{"formula": "Sr3Ag2Sn3", "sg": "Cmcm", "xc": "r²SCAN", "formation enthalpy [eV/atom]": -0.60}
{"formula": "Fr₂PdBr₅", "sg": "P4/mmm", "xc": "r2SCAN+rVV10", "formation enthalpy [eV/atom]": -1.24}
{"formula": "Tl2AgNp3O12", "sg": "R-3m", "xc": "r²SCAN", "formation enthalpy [eV/atom]": -2.13}
{"formula": "Y₂NiIrB₂N₂", "sg": "P4̄m2", "xc": "r²SCAN", "formation enthalpy [eV/atom]": -1.30}
{"formula": "MnPt₅As", "sg": "P4/mmm", "xc": "r²SCAN", "formation enthalpy [eV/atom]": -0.43}
{"formula": "V₂Pd₆Zn", "sg": "Fmmm", "xc": "r²SCAN", "formation enthalpy [eV/atom]": -0.27}
{"formula": "BCAO", "sg": "R3̄", "xc": "r2SCAN+U", "formation enthalpy [eV/atom]": -1.86}
{"formula": "La₃OsCl₃", "sg": "P2₁/m", "xc": "r2SCAN+rVV10", "formation enthalpy [eV/atom]": -1.76}